Calculated properties

revTPSS predicts that Vac_Si^0 (site 5 of 6) in Si2CGe (P3m1) (36-site supercell, all Δμ = 0 relative to the elemental phases) (remark: doubtful: it includes the strain energy of another functional's geometry) has a defect formation energy of 2.49 eV. PBE+D3 predicts that In5As2Sb3 (Cm) has a calculated E_gap (HOMO-LUMO) of 0.000 eV.